Calculated properties

compound, space group, theory, result
Ca5SSe4, Immm, PET-OMat-S (machine-learned potential), G_VRH 33.13 GPa; Young's modulus E in the Hill approximation 80.38 GPa; Poisson's ratio (Voigt–Reuss–Hill average) 0.213; polycrystalline P-wave velocity 5.083 km s⁻¹; transverse wave speed c_T in a polycrystalline solid 3.069 km s⁻¹; Θ_D (elastic) 341.5 K
EuLaPd2Sb2, P-3m1, PET-OMat-S (machine-learned potential), G_VRH 25.54 GPa; Young's modulus E in the Hill approximation 67.60 GPa; C11 133.8 GPa; C12 84.69 GPa; C13 40.24 GPa; C33 58.38 GPa
MgSc2Ag, Fm-3m, PET-OMat-S (machine-learned potential), G_VRH 25.52 GPa; Young's modulus E in the Hill approximation 67.13 GPa; C11 78.02 GPa; C12 51.83 GPa; C44 39.80 GPa; Poisson's ratio (Voigt–Reuss–Hill average) 0.315
Ba2SrLa3N3O3, Cm, MACE-MPA-0+D3(BJ) (machine-learned potential), "G_VRH 47.88 GPa; Young's modulus E in the Hill approximation 122.8 GPa; maximum phonon frequency at Γ (simulation cell) 430.3 cm⁻¹; E_mix (ref. BaLaNO and SrLaNO, both R3m) 3.782 meV per atom; Poisson's ratio (Voigt–Reuss–Hill average) 0.282; polycrystalline P-wave velocity 4.990 km s⁻¹"
SrRhZn, P4/nmm, PET-MAD-S 1.6 (machine-learned potential), G_VRH 23.11 GPa; Young's modulus E in the Hill approximation 59.19 GPa; C11 82.38 GPa; C12 17.55 GPa; C13 37.65 GPa; C33 55.19 GPa
In3NP2, Imm2, PET-OMAD-S (machine-learned potential), "G_VRH 35.52 GPa; Young's modulus E in the Hill approximation 92.81 GPa; Poisson's ratio (Voigt–Reuss–Hill average) 0.306; theoretical Vickers hardness (H_v, empirical model) 5.364 GPa; polycrystalline P-wave velocity 4.865 km s⁻¹; transverse wave speed c_T in a polycrystalline solid 2.570 km s⁻¹"
Al2NP, P3m1, PET-OMat-S (machine-learned potential), G_VRH 60.00 GPa; Young's modulus E in the Hill approximation 152.9 GPa; C11 183.4 GPa; C12 62.19 GPa; C13 72.54 GPa; C33 246.2 GPa
Ga4SnAs2Se, I-42m, SevenNet-l3i5+D3(BJ) (machine-learned potential), G_VRH 15.71 GPa; Young's modulus E in the Hill approximation 43.40 GPa; C11 79.97 GPa; C12 54.80 GPa; C13 51.32 GPa; C33 72.99 GPa
ScAl4N5, I-4m2, GGA-PBEsol, G_VRH 80.82 GPa; Young's modulus E in the Hill approximation 212.1 GPa; C11 358.6 GPa; C12 51.04 GPa; C13 152.8 GPa
Pb7S5Se2, R-3m, PET-OMAD-S (machine-learned potential), G_VRH 24.45 GPa; Young's modulus E in the Hill approximation 63.39 GPa; C11 83.96 GPa; C12 28.22 GPa; C13 43.67 GPa; C33 67.48 GPa
TaTiSi2, Pmn21, PET-MAD-S 1.6 (machine-learned potential), G_VRH 106.6 GPa; Young's modulus E in the Hill approximation 263.9 GPa; Poisson's ratio (Voigt–Reuss–Hill average) 0.238; polycrystalline P-wave velocity 6.227 km s⁻¹; transverse wave speed c_T in a polycrystalline solid 3.651 km s⁻¹; Θ_D (elastic) 490.9 K
GaIn3BAs5, Cm, MACE-MPA-0 (machine-learned potential), "G_VRH 23.83 GPa; Young's modulus E in the Hill approximation 63.06 GPa; maximum phonon frequency at Γ (simulation cell) 437.0 cm⁻¹; E_mix (ref. GaB4As5 and GaIn4As5, both Cm) 106.9 meV per atom; Poisson's ratio (Voigt–Reuss–Hill average) 0.323; theoretical Vickers hardness (H_v, empirical model) 3.599 GPa"
NbW3, Immm, PET-OMAD-S (machine-learned potential), G_VRH 97.81 GPa; Young's modulus E in the Hill approximation 260.4 GPa; relative energy E_rel (reference: Fm-3m structure) 9.16 meV per atom; Poisson's ratio (Voigt–Reuss–Hill average) 0.331; polycrystalline P-wave velocity 4.834 km s⁻¹; transverse wave speed c_T in a polycrystalline solid 2.427 km s⁻¹
BeHg4S4Se, R3m, MACE-MPA-0 (machine-learned potential), G_VRH 11.43 GPa; Young's modulus E in the Hill approximation 31.97 GPa; C11 58.70 GPa; C12 45.31 GPa; C13 41.29 GPa; C33 109.9 GPa
BeGaAlSe4, I-4, PET-OMAD-S (machine-learned potential), G_VRH 30.06 GPa; Young's modulus E in the Hill approximation 74.64 GPa; C11 72.68 GPa; C12 33.09 GPa; C13 36.77 GPa; C33 75.13 GPa
La2YCd, P4/mmm, PET-OMAD-S (machine-learned potential), G_VRH 17.60 GPa; Young's modulus E in the Hill approximation 45.94 GPa; C11 54.91 GPa; C12 29.37 GPa; C13 29.15 GPa; C33 70.50 GPa
SrLi2O2, I41/amd, GGA-PBEsol, G_VRH 40.21 GPa; Young's modulus E in the Hill approximation 101.5 GPa; C11 117.6 GPa; C12 23.10 GPa; C13 52.80 GPa
Cd2Hg2ZnTe5, Cm, GGA-PBEsol, G_VRH 15.54 GPa; Young's modulus E in the Hill approximation 41.60 GPa; Poisson's ratio (Voigt–Reuss–Hill average) 0.339; polycrystalline P-wave velocity 3.082 km s⁻¹; transverse wave speed c_T in a polycrystalline solid 1.522 km s⁻¹; Θ_D (elastic) 158.7 K
PbZnS2, R-3m, PET-OMat-S (machine-learned potential), G_VRH 9.68 GPa; Young's modulus E in the Hill approximation 27.63 GPa; C11 76.21 GPa; C12 60.15 GPa; C13 46.68 GPa; C33 110.1 GPa
Pt3Cu2, R-3m, HSE, G_VRH 77.92 GPa; Young's modulus E in the Hill approximation 208.7 GPa; C11 398.3 GPa; C12 150.5 GPa; C13 143.2 GPa; C33 297.3 GPa
CuCdScS3, Cm, GGA-PBEsol, G_VRH 13.40 GPa; Young's modulus E in the Hill approximation 37.85 GPa; Poisson's ratio (Voigt–Reuss–Hill average) 0.412; polycrystalline P-wave velocity 4.697 km s⁻¹; transverse wave speed c_T in a polycrystalline solid 1.817 km s⁻¹
Ti2CoPtNi2Zn2, C222, PET-OMat-S (machine-learned potential), "G_VRH 62.36 GPa; Young's modulus E in the Hill approximation 166.9 GPa; maximum phonon frequency at Γ (simulation cell) 296.3 cm⁻¹; E_mix (ref. TiPtNiZn and TiCoNiZn, both I-4m2) 10.41 meV per atom; Poisson's ratio (Voigt–Reuss–Hill average) 0.339; polycrystalline P-wave velocity 5.207 km s⁻¹"
Sc5Al3N8, P4mm, PET-MAD-S 1.6 (machine-learned potential), G_VRH 175.7 GPa; Young's modulus E in the Hill approximation 412.5 GPa; C11 400.1 GPa; C12 104.8 GPa; C13 113.6 GPa; C33 433.7 GPa
Na4Br3F, Pm-3m, GGA-PBEsol, G_VRH 13.55 GPa; Young's modulus E in the Hill approximation 34.10 GPa; maximum phonon frequency at Γ (simulation cell) 196.6 cm⁻¹; Poisson's ratio (Voigt–Reuss–Hill average) 0.258; polycrystalline P-wave velocity 3.665 km s⁻¹; transverse wave speed c_T in a polycrystalline solid 2.094 km s⁻¹
Sc3AlAsS3, Immm, PET-OMAD-S (machine-learned potential), "G_VRH 41.77 GPa; Young's modulus E in the Hill approximation 107.9 GPa; maximum phonon frequency at Γ (simulation cell) 324.1 cm⁻¹; E_mix (ref. Sc4AsS3 and Al4AsS3, both I4/mmm) 60.03 meV per atom; Poisson's ratio (Voigt–Reuss–Hill average) 0.291; polycrystalline P-wave velocity 6.043 km s⁻¹"
RbTaOI2Br2, C2, HSE06+D3(BJ), "G_VRH 15.11 GPa; Young's modulus E in the Hill approximation 36.70 GPa; maximum phonon frequency at Γ (simulation cell) 596.7 cm⁻¹; E_mix (ref. RbTaOBr4 and RbTaOI4, both C2) 1.102 meV per atom; Poisson's ratio (Voigt–Reuss–Hill average) 0.214; polycrystalline P-wave velocity 2.728 km s⁻¹"
CdHgSSe, R3m, Stillinger-Weber (force field), G_VRH 27.94 GPa; Young's modulus E in the Hill approximation 72.37 GPa; C11 99.14 GPa; C12 39.69 GPa; C13 37.31 GPa; C33 103.3 GPa
CsRb3Au2Bi2, Pm, GGA-PBEsol, G_VRH 5.36 GPa; Young's modulus E in the Hill approximation 14.25 GPa; maximum phonon frequency at Γ (simulation cell) 150.5 cm⁻¹; Poisson's ratio (Voigt–Reuss–Hill average) 0.329; polycrystalline P-wave velocity 1.821 km s⁻¹; transverse wave speed c_T in a polycrystalline solid 0.919 km s⁻¹
RbCdAlBr6, P312, GGA-PBEsol, G_VRH 6.02 GPa; Young's modulus E in the Hill approximation 15.95 GPa; C11 32.20 GPa; C12 16.30 GPa; C13 9.93 GPa
Hf3NbAl2, P-3m1, MACE-MPA-0 (machine-learned potential), G_VRH 68.08 GPa; Young's modulus E in the Hill approximation 176.4 GPa; C11 241.3 GPa; C12 109.5 GPa; C13 83.14 GPa; C33 260.6 GPa
Ti4As4Te3Se, C2, PET-MAD-S 1.6 (machine-learned potential), "G_VRH 54.84 GPa; Young's modulus E in the Hill approximation 132.6 GPa; maximum phonon frequency at Γ (simulation cell) 288.6 cm⁻¹; E_mix (ref. TiAsTe and TiAsSe, both Immm) 11.42 meV per atom; Poisson's ratio (Voigt–Reuss–Hill average) 0.209; polycrystalline P-wave velocity 4.755 km s⁻¹"
Ti6RuTe2, P-62m, PET-OMat-S (machine-learned potential), G_VRH 34.87 GPa; Young's modulus E in the Hill approximation 94.83 GPa; C11 156.2 GPa; C12 95.30 GPa; C13 93.07 GPa; C33 141.4 GPa